Compound & Symmetry & Method & Magnetization M [μB/atom] \\
\hline
orthorhombic CuCrHfSe$_4$ & Imma, orthorhombic & r2SCAN meta-GGA & 0.00 \\
orthorhombic Rb$_2$ZnCrS$_4$ & Fddd, orthorhombic & r2SCAN+rVV10 & 0.00 \\
tetragonal Ag$_2$Co$_2$F$_7$ & I4$_1$/amd, tetragonal & r2SCAN+U & 0.00 \\
C4H6EuN3O7 & P3221 & r2SCAN+rVV10 & 0.10 \\
Hf5Fe4Rh & P4/mmm & r2SCAN meta-GGA & 0.00 \\
EuZr(AsO4)2 & C2/m & r2SCAN meta-GGA & 0.00 \\
HgFe2Cl6 & P21/c & r2SCAN+U+rVV10 & 0.11 \\
tetragonal CoGaAlS$_4$ & P4$_1$22, tetragonal & r2SCAN meta-GGA & 0.00 \\
orthorhombic La$_6$AgSi$_2$ & Immm, orthorhombic & r2SCAN meta-GGA & 0.05 \\
tetragonal Sr$_2$MnPd$_4$As$_3$ & P$\bar{4}$m2, tetragonal & r2SCAN meta-GGA & 0.00 \\
rhombohedral V$_3$Mn$_2$Ga$_2$ & R$\bar{3}$m, rhombohedral & r2SCAN meta-GGA & 0.00 \\
cubic Rb$_2$LiPuF$_6$ & Fm$\bar{3}$m, cubic & r2SCAN meta-GGA & 0.50 \\